DFT results

Compound	Space group	Case	experimental value	Functional	Work function φ [eV]
(610)-oriented CrO2 surface	Pnma, #62	-	-	r2SCAN+U+rVV10	6.48
(101)-oriented LuPt2Si surface	Pnma, #62	-	-	r2SCAN	3.36
BaCu4Ge2	R-3m	(0001) surface	-	r2SCAN	1.99
(110)-oriented MgCoAl4 surface	Cmcm, #63	-	-	r2SCAN	3.84
(041)-oriented Y2Ni2In surface	Cmmm, #65	NM calculation	-	PBEsol	3.59
(101)-oriented BaGaN surface	Cmcm, #63	-	-	r2SCAN	2.61
(110)-oriented Sc4BiS2 surface	Cmcm, #63	-	-	r2SCAN+rVV10	3.54
(110)-oriented Ni3Sb surface	Pmmn, #59	NM calculation	-	r2SCAN	4.53
Sc5O6	C2/m	(11-1) surface	-	r2SCAN	2.96
(100)-oriented BaPdAl surface	Pbcm, #57	-	-	r2SCAN	2.14
(2-1-11)-oriented Hf6CN2 surface	P-31m, #162	-	-	r2SCAN	3.66
(116)-oriented BaAl2Ge2 surface	I4/mmm, #139	-	-	r2SCAN	3.74
(121)-oriented Ni4Si surface	I4/m, #87	NM calculation	-	r2SCAN	5.13
B20 CoSi	P213	(210) surface, no spin	CoSi (P213): work function 4.87 eV (polycrystal)	PBEsol	4.88
ScPd2In4	P4/mmm	(113) surface	-	r2SCAN	4.11
(118)-oriented Nb2W3Mo4 surface	I4/mmm, #139	-	-	r2SCAN	3.91
B2 ScRh	Pm-3m	(110) surface	-	r2SCAN+rVV10	4.08
CoS2	Pa-3	(201) surface	-	r2SCAN	5.16
MnNb2Te6	C2/m	(20-1) surface	-	r2SCAN	4.95
Ta3Ge	P42/n	(110) surface	-	r2SCAN	3.74
Tb2Ni2Al	Immm	(013) surface, no spin	-	r2SCAN	3.39
(061)-oriented SrMg4Ag surface	Cmcm, #63	-	-	r2SCAN	3.23
(001)-oriented Nb5Te2 surface	I4/mmm, #139	-	-	rev-vdW-DF2	4.12
(103)-oriented Mn3FeAl4 surface	P4/mmm, #123	-	-	r2SCAN	4.46